| formula | system | method | remark | conduction-band offset from the electrode Fermi level (P away from the interface) [eV] | electron injection barrier at the electrode to which the polarization points [eV] | depth of the valence-band maximum below the electrode Fermi level (P away from the interface) [eV] | hole injection barrier at the electrode to which the polarization points [eV] |
|---|---|---|---|---|---|---|---|
| a shorted capacitor of polar (Pca21) Hf0.5Zr0.5O2 (001) between Si-ended CoSi2(001) electrodes | 10 cation planes thick, ordered alloy, fluorite-type CoSi2 strained to fit the film, abrupt single-domain model, polarization counted from cubic fluorite | TASK on r2SCAN+rVV10 geometries | the same calculation in HSE06 missed its lab check; the electrode is strained by up to 5.1% | 1.89 | 1.88 | 3.42 | 3.43 |
| Pca2_1 ZrO₂(111) ferroelectric capacitor with Pt(111) electrodes under short-circuit boundary conditions | 6-cation-layer monodomain film, abrupt interfaces, face-centered cubic platinum strained to match, cubic fluorite as the polarization reference | LDA on r2SCAN+rVV10 geometries | the same calculation in HSE06 missed its lab check | 1.94 | 1.85 | 1.84 | 1.92 |
| shorted MIM capacitor with a wurtzite Al₀.₆₇Sc₀.₃₃N(0001) dielectric and Pt(111) electrodes | 8 cation planes thick, ordered alloy with zigzag chains of the rarer cation, at -2% biaxial strain, fcc Pt strained to fit the film, abrupt single-domain model | r2SCAN+rVV10 | the same calculation in HSE06 missed its lab check | 2.09 | 2.50 | 1.51 | 1.10 |
| a shorted capacitor of polar (Pca21) Hf0.5Zr0.5O2 (001) between Mo(111) electrodes | 8 cation planes thick, ordered alloy, bcc Mo strained to fit the film, abrupt single-domain model, polarization counted from cubic fluorite | PBEsol on r2SCAN+rVV10 geometries | the same calculation in HSE06 missed its lab check; the electrode is strained by up to 6.3%; an electrode reconstructed | 1.18 | 1.89 | 2.87 | 2.16 |
| a shorted capacitor of wurtzite Al0.67Sc0.33N (0001) between Ir(111) electrodes | 8 cation planes thick, ordered alloy with zigzag chains of the rarer cation, fcc Ir strained to fit the film, abrupt single-domain model | TASK on r2SCAN+rVV10 geometries | the same calculation in HSE06 missed its lab check | 2.01 | 2.47 | 1.96 | 1.50 |
| ferroelectric Pca2_1 Hf₀.₅Zr₀.₅O₂(111) film sandwiched between Ru(0001) electrodes under short-circuit conditions | 6 cation planes thick, ordered alloy, at +1% biaxial strain, hcp Ru strained to fit the film, abrupt single-domain model, polarization counted from cubic fluorite | PBEsol on r2SCAN+rVV10 geometries | the same calculation in HSE06 missed its lab check | 1.56 | 1.74 | 2.42 | 2.24 |
| ferroelectric Pca2_1 Hf₀.₅Zr₀.₅O₂(001) film sandwiched between W(111) electrodes under short-circuit conditions | 8 cation monolayers, no alloy disorder, single-domain state, abrupt contacts to bcc W strained onto the film, P defined relative to centrosymmetric cubic fluorite | HSE06 band edges on the r2SCAN+rVV10 line-up | this method missed its lab check; the electrode is strained by up to 6.7% | 1.99 | 2.60 | 3.80 | 3.19 |
| metal–ferroelectric–metal stack (P4mm BaTiO₃ (001) film, RuO₂ (110) electrodes with O termination, short-circuited) | 11 cation planes thick, ending in TiO2, rutile RuO2 strained to fit the film, abrupt single-domain model | spin-polarized r2SCAN+rVV10 on geometries relaxed without spin | the same calculation in HSE06 missed its lab check; sensitive to spin | 0.90 | 0.87 | 1.28 | 1.32 |
| SrIrO₃/t-PbZr₀.₅Ti₀.₅O₃ (P4mm)/SrIrO₃ (001) junction with SrO-terminated electrodes at zero bias (short circuit) | 17 cation planes thick, ending in (Zr,Ti)O2, ordered alloy, cubic perovskite SrIrO3 strained to fit the film, abrupt single-domain model | TASK on r2SCAN+rVV10 geometries | the same calculation in HSE06 missed its lab check; sensitive to spin; a band edge is near the Fermi level in r2SCAN+rVV10, so carriers may spill into the film | 2.79 | 0.36 | 0.66 | 3.08 |
| shorted MIM capacitor with a wurtzite AlN(0001) dielectric and Pt(111) electrodes | monodomain ferroelectric 10 cation layers thick, fcc Pt constrained to its in-plane lattice, abrupt interfaces | RPBE on r2SCAN+rVV10 geometries | the same calculation in HSE06 missed its lab check; an electrode reconstructed | 3.03 | 3.06 | 1.31 | 1.29 |
| a shorted capacitor of polar (Pca21) Hf0.5Zr0.5O2 (111) between V(111) electrodes | 6 cation planes thick, ordered alloy, bcc V strained to fit the film, abrupt single-domain model, polarization counted from cubic fluorite | PBEsol with a finer k-mesh on r2SCAN+rVV10 geometries | the same calculation in HSE06 missed its lab check; an electrode reconstructed | 0.81 | 0.97 | 3.20 | 3.04 |
| a shorted capacitor of wurtzite GaN (0001) between Hf(0001) electrodes | 8 cation planes thick, hcp Hf strained to fit the film, single domain | RPBE on r2SCAN+rVV10 geometries | the same calculation in HSE06 missed its lab check; an interface reacted; in GaN, electron barriers came out too high and hole barriers too low | 0.32 | 1.49 | 1.67 | 0.50 |
| (001)-oriented polar orthorhombic ZrO₂ (space group Pca2_1) between short-circuited nitrogen-terminated MoN(0001) electrodes | tFE = 8 cation layers, MoN (NiAs type) strained to the FE, abrupt interfaces, single domain, P referenced to Fm-3m fluorite | spin-polarized r2SCAN+rVV10 on geometries relaxed without spin | the same calculation in HSE06 missed its lab check; the electrode is strained by up to 7.6%; an electrode reconstructed | 1.70 | 3.18 | 2.73 | 1.24 |
| a shorted capacitor of tetragonal (P4mm) PbTiO3 (001) between SrO-ended SrRuO3(001) electrodes | 17 cation planes thick, ending in TiO2, cubic perovskite SrRuO3 strained to fit the film, abrupt single-domain model, with Sn in place of all the outermost cations at its top interface, polarized toward the top interface | RPBE on r2SCAN+rVV10 geometries | the same calculation in HSE06 missed its lab check; sensitive to spin; a band edge is near the Fermi level in r2SCAN+rVV10, so carriers may spill into the film | 1.05 | -0.14 | 0.59 | 1.78 |
| short-circuited NiSi₂(001)/AlN(0001)/NiSi₂(001) capacitor with a wurtzite film and Si-terminated electrodes | CaF₂-structure NiSi₂ strained onto a film of 8 cation planes, atomically abrupt contacts, single-domain state | PBEsol on r2SCAN+rVV10 geometries | the same calculation in HSE06 missed its lab check; an electrode reconstructed | 1.18 | 1.85 | 3.07 | 2.40 |
| shorted MFM capacitor with a Pca21 Hf₀.₅Zr₀.₅O₂(001) ferroelectric layer and SrVO₃(001) electrodes (VO₂ termination) | 8 cation planes thick, ordered alloy, cubic perovskite SrVO3 strained to fit the film, abrupt single-domain model, polarization counted from cubic fluorite | PBEsol on r2SCAN+rVV10 geometries | the same calculation in HSE06 missed its lab check; the electrode is strained by up to 6.8%; an electrode reconstructed; sensitive to spin | 2.32 | 2.39 | 1.72 | 1.66 |